{"formula": "monoclinic Pt2Se3Te", "sg": "P2/m", "case": "2D slab, number of layers: 2", "xc": "r2SCAN+rVV10", "average nearest-neighbor distance [Å]": 2.539, "separation of the outermost nuclei along the surface normal [Å]": 19.16, "mean interlayer distance [Å]": 10.77}
{"formula": "monoclinic Hf3SnS8", "sg": "P2/m", "case": "2D slab, number of layers: 2", "xc": "HISS", "electron band mass [m_0]": 0.32}
{"formula": "monoclinic Ag2In2SSe3", "sg": "C2", "xc": "r2SCAN meta-GGA", "B_0 [GPa]": 48}
{"formula": "trigonal Ba2NH (11-20) surface", "sg": "P-3m1", "case": "thickness t = 5.8 Å", "xc": "WC", "EA [eV]": 1.21}
{"formula": "LuPb2", "sg": "I4/mmm", "case": "(100) surface, 11.5 Å film", "xc": "HSE06 hybrid DFT", "density of states within about 0.2 eV of the Fermi energy [states/eV per atom]": 0.712}
{"formula": "orthorhombic TiNbMoCo (100) surface", "sg": "Imm2", "case": "thickness t = 8.0 Å", "xc": "DFT (PBEsol)", "density of states within about 0.2 eV of the Fermi energy [states/eV per atom]": 1.248}
{"formula": "orthorhombic Cs3H2F (001) surface", "sg": "Immm", "case": "thickness t = 19.6 Å", "xc": "SCAN+rVV10", "EA [eV]": 0.56}
{"formula": "monoclinic Pb4Zn3SnSe4Te4", "sg": "C2/m", "xc": "r2SCAN meta-GGA", "average distance from Sn to its 6 nearest neighbors [Å]": 3.003, "average distance from Zn to its 6 nearest neighbors [Å]": 2.900}
{"formula": "orthorhombic TcP3 (010) surface", "sg": "Pnma", "case": "thickness t = 4.6 Å", "xc": "HISS", "remark": "doubtful: it includes the strain energy of another functional's geometry", "surface energy per unit area [J/m2]": 1.66}
{"formula": "trigonal MgCd2S2Te", "sg": "P3m1", "case": "iodine-on-sulfur substitution (I(S)) (next to 1 Cd and 3 Mg), 1 of 18 replaced", "xc": "HSE06 hybrid DFT", "computed widest gap in the density of states around E_F [eV]": 0.935, "computed energy separation between the highest filled and lowest empty states [eV]": 0.000}
{"formula": "Hf2CN4", "sg": "P-3m1", "xc": "SevenNet-0 (machine-learned potential)", "B_0 [GPa]": 160}
{"formula": "tetragonal K2TaBr4I2", "sg": "I4/mmm", "xc": "PET-MAD-S 1.6 (machine-learned potential)", "cell volume per atom [Å³ per atom]": 34.9}